* Cd₄ZnSe₅ [I4̄, No. 82]: HSE electron effective mass 0.11 mₑ
* TeAsI [P3m1, No. 156]: vdW-DF3-opt1 hole effective mass (harmonic mean over directions) 0.402 mₑ, modulus of rigidity (Hill average) 17.05 GPa, Young's modulus (Voigt–Reuss–Hill average) 42.38 GPa, elastic stiffness c11 69.90 GPa, elastic stiffness c12 18.37 GPa